DFT results

Task: estimate the rVV10 result for In3AlS6 (space group Cm).
Answer: reciprocal of the direction-averaged inverse hole effective mass 1.296 m_e

Q: What does DFT (PBEsol) give for hexagonal ZnNb<sub>5</sub> (space group No. 189)?
A: The mean atomic volume is 17 Å³ per atom.

Q: What does HSE06 hybrid DFT give for cubic InZnY<sub>2</sub> (space group No. 225) (under biaxial strain of +1.5% in the (110) plane)?
A: The wavenumber of the lowest-lying optical phonon at the Brillouin zone centre (negative if imaginary) is 103.2 1/cm.

Task: estimate the r2SCAN+D4 result for rhombohedral ZnMgLi<sub>2</sub>H<sub>6</sub> (space group No. 146) (at 12 GPa).
Answer: mean electronic dielectric constant ε<sub>∞</sub> 4.579, long-wavelength refractive index n<sub>∞</sub> averaged over polarisation directions 2.140 and birefringence (n<sub>e</sub> − n<sub>o</sub>) 0.027

Q: What does r2SCAN meta-GGA give for orthorhombic AlB<sub>2</sub>PAs<sub>2</sub> (space group No. 44) (+2% uniaxial strain parallel to [010])?
A: The mean atomic volume is 16 Å³ per atom.

Q: What does revTPSS give for Li2MgCdSb2 (space group P-4m2)?
A: The mean atomic volume is 24 Å³ per atom.

Q: What does r2SCAN meta-GGA give for triclinic MgCr<sub>4</sub> (space group No. 2)?
A: The lattice constant a is 2.847 Å, the lattice parameter b is 4.888 Å, the unit-cell parameter c is 4.890 Å, the mass per unit volume is 6.183 g/cm3, the average nearest-neighbor distance is 2.489 Å and the average distance from Mg to its 14 nearest neighbors is 2.735 Å.

Task: estimate the M06-SX result for cubic IrWTa<sub>2</sub> (space group No. 225).
Answer: mean atomic volume 16 Å³ per atom

Task: estimate the r2SCAN+rVV10 result for rhombohedral CdNi<sub>2</sub>Ca (space group No. 166).
Answer: electronic density of states near the Fermi level (within about 0.2 eV) 0.510 states/eV per atom and mean Fermi velocity ⟨v<sub>F</sub>⟩ 5.199 10⁵ m/s

Task: estimate the MACE-MPA-0 (machine-learned potential) result for Zr5Zn (space group P-62m) (remark: without LO-TO splitting).
Answer: highest phonon wavenumber at q = 0 (without LO–TO splitting) 153 1/cm

Q: What does DFT-LDA give for AlB2 (space group P6/mmm) (+1% uniaxial strain along [0001])?
A: The mean atomic volume is 8 Å³ per atom.

Task: estimate the r2SCAN meta-GGA result for orthorhombic ZrAl<sub>2</sub>O<sub>5</sub> (space group No. 63) (remark: without LO-TO splitting).
Answer: highest phonon wavenumber at q = 0 (without LO–TO splitting) 857 1/cm

Q: What does DFT (PBEsol) give for MgTl2SiSe4 (space group I-42m) (-1% biaxial strain in the (001) plane)?
A: The energy difference ΔE with respect to the unstrained lattice is 0.953 meV per atom and the average in-plane stress (σ<sub>xx</sub> + σ<sub>yy</sub>)/2 (tensile > 0) is -0.609 GPa.

Task: estimate the PBEsol+SOC result for cubic AuMoHf<sub>2</sub> (space group No. 225).
Answer: E<sub>form</sub> -0.3 eV/atom

Task: estimate the rev-vdW-DF2 result for W2Mo2Te7Se (space group Pm).
Answer: reciprocal of the direction-averaged inverse hole effective mass 1.358 m_e and WMoSe<sub>4</sub>–WMoTe<sub>4</sub> mixing energy (P-6m2 endmembers as reference) 15.84 meV per atom

Task: estimate the HSE06 hybrid DFT result for monoclinic AlGa<sub>3</sub>P<sub>3</sub>N (space group No. 6).
Answer: average distance from P to its 4 nearest neighbors 2.338 Å and average distance from N to its 4 nearest neighbors 2.037 Å